Calculated properties

- Na₄(BH₄)₃Br (P2/c, no. 13): r²SCAN+rVV10 rigidity modulus 14 GPa, elastic modulus 36 GPa
- Mg₃Si₂Te₆ (P-31c, no. 163): r²SCAN+rVV10 E_f -0.61 eV/atom
- NbPdSi (Pnma, no. 62), neutral Nb vacancy: r²SCAN+rVV10 vacancy-induced change in total magnetic moment 0.00 μ_B
- VCu (P4/nmm, no. 129): DFT-r2SCAN mass per unit volume 7.53 g cm⁻³, energy relative to competing phases 73 meV per atom, E_coh per atom 4.21 eV/atom, total density of states (TDOS) at E_F 0.62 per eV per atom
- HfZr4N5 (I4/m), dilute Cu solute: DFT-r2SCAN copper heat of solution 1.06 eV, solution enthalpy ΔH_sol of Cu at the solid solubility limit 1.06 eV, Cu-induced volume change per dopant atom -0.5 Å3, heat of solution at saturation minus that from the element 0.00 eV
- beta1-trinickel silicide (111) surface, slab: large: RPBE E_ads(C) from RPBE 2.51 eV, E_ads(O) from RPBE 0.05 eV, difference in energy of adsorption (C minus O) at the GGA-RPBE level 2.46 eV
- V₅Mn₄Fe₂ (R-3m, no. 166): DFT-r2SCAN rigidity modulus 99 GPa, elastic modulus 231 GPa
- Gd₃Si₂O₆Cl₅ (C2/m, no. 12): DFT-r2SCAN (remark: the magnetic order is undecided) magnetic moment per atom 0.00 μB per atom
- Mo4NiGe3 (I4/mcm), (211) surface, no spin: DFT-r2SCAN work function φ 4.54 eV
- Si₂O(BO₃)₂ (Pnn2, no. 34): r²SCAN+rVV10 mass per unit volume 2.34 g cm⁻³, E_coh per atom 6.58 eV/atom
- SrLaPrCo₂ThO₈ (203) surface (P4mm, no. 99): DFT-r2SCAN surface formation energy 0.97 J/m²
- Al₁₃AsP₁₀S₃ (P3, no. 143), Si substituting for P: r²SCAN+rVV10, against HSE06's band edges dopant acceptor level above the VBM 0.87 eV, depth of the defect's deepest level from the nearer band edge 0.87 eV